Simulation summary

Q: What does hybrid DFT (HSE06) give for AlRh4Ti5 in P4/mmm, #123?
A: The cell volume per atom is 14.8 A^3/atom.

Q: What does HSEsol give for Ga3InNAs3 in Pm, #6 (under biaxial strain of +3% in the (010) plane)?
A: The cell volume per atom is 21.0 A^3/atom.

Task: estimate the r2SCAN+SOC result for Al4AuRh3 in P4/mmm, #123.
Answer: cell volume per atom 13.9 A^3/atom

Q: What does PET-MAD-S 1.6 (machine-learned potential) give for SnGe3Si8 in P3m1, #156?
A: The cell volume per atom is 21.9 A^3/atom.